Calculated properties

Zr₂CO [No. 166], [0001] axis strained uniaxially by -0.5% / AM05 / density of states within about 0.2 eV of the Fermi level 0.292 states/eV per atom / mean Fermi velocity 6.922 10⁵ m/s / energy relative to the unstrained cell 0.290 meV/atom / uniaxial stress, positive in tension -1.239 GPa
WNi₃ [No. 194] / HSE / volume 12 Å³ per atom
CaZn₂P₂ [No. 164] / GGA-PBEsol / theoretical smallest direct gap 1.019 eV
Na₂GaF₅ [No. 123] / r2SCAN+SOC / electron effective mass 0.58 electron masses
ordered Ca₀.₂₅Sr₀.₇₅S [No. 123] / DFT-LDA / volume 25 Å³ per atom
Al₂Se₅ [No. 87], biaxially strained by +0.5% in the (001) plane / r²SCAN / static dielectric constant 23
ordered Hg₀.₂₅Mg₀.₇₅Te₀.₅Se₀.₅ [No. 35] / GGA-PBEsol (remark: doubtful) / mean electronic relative permittivity 6.869 / long-wavelength refractive index (mean over directions) 2.621
rhombohedral lanthanum ferrite, under 2.5 GPa / PBEsol+SOC / theoretical band gap 0.0 eV
rutile vanadium dioxide / WC / density of states within about 0.2 eV of the Fermi level 0.514 states/eV per atom / spin polarisation near the Fermi level 89.74 % / largest spin moment on one atom 0.895 μB
ordered Ba₂Mg₀.₅Cd₀.₅Bi₂ [No. 8] / SevenNet-l3i5 (machine-learned potential) / volume 42 Å³ per atom
TiNi [Pmma], on the lattice of TiPd / EAM (force field) (remark: without LO-TO splitting) / highest zone-center phonon 207 cm⁻¹
WRu₂Cu [No. 63] / r²SCAN / formation energy 0.1 eV per atom